Crystal  System  Method  Remark  ¹⁷O quadrupolar coupling constant C_Q [MHz]
amorphous In-Zn-O with In:Zn = 1:2  O atom (bonded to 2 In and 2 Zn; 3.24 Å from the defect) at an O vacancy holding one H (charge -1; as H on metal; the missing O was bonded to 4 Zn; nearest metals Zn at 1.7 Å, Zn at 1.7 Å, Zn at 1.9 Å, Zn at 2.3 Å and Zn at 3.2 Å)  HSE06 on r²SCAN geometries  such values missed their lab check; a learned potential made the glass; it may ionize in a larger cell; metals trap two of the electrons, and in HSE06 such forms are almost never as stable as charge +1  3.36
amorphous Ga-Zn-O with Ga:Zn = 2:1  O atom (bonded to 2 Ga and 2 Zn; 3.86 Å from the defect) at an O vacancy holding one H (charge +1; as H on metal; the missing O was bonded to 2 Ga and 1 Zn; nearest metals Ga at 1.7 Å, Zn at 2.0 Å, Ga at 2.5 Å, Zn at 2.9 Å and Ga at 3.1 Å)  LAK on r²SCAN geometries  such values missed their lab check; a learned potential made the glass; includes a lasting rearrangement of the glass  2.74